Simulation summary

| compound | system | functional | remark | result |
|---|---|---|---|---|
| CH3-functionalized a-SiO2 with 4.1 Si-CH3 sites per nm² | surface C atom (bonded to 3 H, and to C of the adsorbate; 1.8 Å below the adsorbate-free surface's top heavy atom) beside reacted benzaldehyde (turned into C8H9O (with CH3 from the slab, on Si)), 0.69 nm⁻² coverage | HSE06 ΔSCF on r2SCAN+rVV10 geometries | its lab check passed, but had no case like this; one small patch, and a learned potential made the glass; other products may be lower | C 1s binding energy (referenced to the vacuum level of the adsorbate-free surface, calibrated to one measured line) 289.14 eV |
| (2×2)-O/Ru(0001) (0.25 ML, hcp hollow) | C atom (in CO; bonded to O, and to Ru of the surface) of reacted W(CO)6 (split into C5O5W (on Ru) and CO (on Ru)), 0.99 nm⁻² coverage | RPBE ΔSCF on r2SCAN+rVV10 geometries | its lab check passed, but had no case like this; other products may be lower | C 1s BE (vs. E_F, one-point calibration to experiment) 285.47 eV |